DFT results

At the GGA-PBEsol level, the band of the antisymmetric W-F stretch of F bonded to Mo and W (the higher in wavenumber of 2 such; one mode per cell) at the reacting site before the step WF4* → WF3* + F* (earlier: WF6 dissociates at its bond to F, then the fragment gives F to the face) on Mo(110) (clean) (1.1 nm² cell) (remark: not checked against measurements) shows an IR band intensity per simulation cell (electric field along the surface normal) of 0.4 km/mol. At the GGA-PBEsol level, rhenium [P6$_3$/mmc, #194] (in tension along [10-10], other stresses relaxed) (remark: in r2SCAN the structure is unstable, or nearly so, even before it's strained) shows a tensile Cauchy stress σ at a strain of 15% of 42.6 GPa, a tensile Cauchy stress σ at a strain of 17.5% of 45.9 GPa, a tensile Cauchy stress σ at a strain of 20% of 47.9 GPa, a tensile Cauchy stress σ at a strain of 22.5% of 48.5 GPa, a tensile Cauchy stress σ at a strain of 25% of 48.2 GPa and a tensile Cauchy stress σ at a strain of 27.5% of 46.2 GPa. At the HSE level, a silicon–fluorine defect pair (Si$_{\mathrm{C}}$–F$_{\mathrm{C}}$) in 4H-silicon carbide (in its lowest form at each charge) (remark: not checked against measurements) shows a thermodynamic transition level ε(+3/+1) relative to the valence band maximum at a hydrostatic volumetric strain of -1.5% of 0.464 eV, a thermodynamic transition level ε(+3/+1) relative to the valence band maximum at a hydrostatic volumetric strain of +1.5% of 0.514 eV, an ε(+3/+1) − E$_{VBM}$ at -2% biaxial (001) strain of 0.299 eV, an ε(+3/+1) − E$_{VBM}$ at +2% biaxial (001) strain of 0.485 eV, a (+3/+1) charge transition level above the VBM at -1% strain under uniaxial stress along [100], most favorable defect orientation of 0.350 eV and a (+3/+1) charge transition level above the VBM at +1% strain under uniaxial stress along [100], most favorable defect orientation of 0.448 eV. According to HSE, N on O's site next to N on O's site in HfZrO4 [Pc] (polar orthorhombic phase, Hf and Zr in alternate (001) planes, charge -1, spin 1/2, on the O site with 2 Hf and 1 Zr at a mean 2.11 Å and the O site with 2 Hf and 2 Zr at a mean 2.19 Å, about C1 symmetry, nucleus: N with 2 Zr at 2.09 to 2.20 Å and 2 Hf at 2.11 to 2.18 Å, part of the defect, 2.84 Å from the atom with the most spin) (remark: this charge is never the stable one) has a smallest-magnitude principal value of the ¹⁴N hyperfine tensor of 2.84 MHz, a ¹⁴N principal hyperfine coupling constant (middle by magnitude) of 2.87 MHz, a ¹⁴N HFC tensor principal value of greatest magnitude of 13.1 MHz and a part of the ¹⁴N hyperfine constant a$_{iso}$ due to core-electron spin polarization of -3.32 MHz.